Simulation summary

PET-OMat-S (machine-learned potential) gives P1 Se1 Si1 Te1 Y4 (P2/m, #10) a VRH shear modulus G of 42.23 GPa, a Young's modulus E in the Hill approximation of 105.0 GPa, a highest zone-center phonon frequency of the computed cell of 302.3 cm-1, an alloy formation enthalpy from the P2/m parent compounds Y$_{4}$SiPSe$_{2}$ and Y$_{4}$SiPTe$_{2}$ of 13.75 meV/atom, a Hill-averaged Poisson ratio of 0.243 and a longitudinal wave speed c$_{L}$ in a polycrystal of 4.949 km/s.
r2SCAN meta-GGA gives NiPd5Si3 (Amm2) (remark: doubtful) a VRH shear modulus G of 43.07 GPa, a Young's modulus E in the Hill approximation of 120.1 GPa, a Hill-averaged Poisson ratio of 0.395, a longitudinal wave speed c$_{L}$ in a polycrystal of 5.209 km/s, a polycrystalline transverse sound velocity of 2.174 km/s and an elastic Debye temperature θ$_{D}$ of 306.2 K.
GGA-PBEsol gives MgSc2Se4 (P-42m) a VRH shear modulus G of 8.81 GPa, a Young's modulus E in the Hill approximation of 23.80 GPa, an elastic modulus C$_{11}$ of 33.44 GPa, an elastic modulus C$_{12}$ of 24.59 GPa, an elastic modulus C$_{13}$ of 22.57 GPa and an elastic modulus C$_{33}$ of 32.68 GPa.
PET-OMat-S (machine-learned potential) predicts that Co1 Cu2 Ni3 (P3m1, #156) has a VRH shear modulus G of 79.09 GPa, a Young's modulus E in the Hill approximation of 207.0 GPa, an elastic modulus C$_{11}$ of 319.0 GPa, an elastic modulus C$_{12}$ of 125.5 GPa, an elastic modulus C$_{13}$ of 101.1 GPa and an elastic modulus C$_{33}$ of 329.7 GPa.